Computed values

monoclinic Ga1 In3 N4 (Pm), +3% uniaxial deformation along [010] / HSEsol / calculated smallest direct gap 0.963 eV
rhombohedral Ge1 Mg2 O6 Sn1 (R3), -1% uniaxial deformation along [11-20] / HSE06@PBE / calculated smallest direct gap 4.786 eV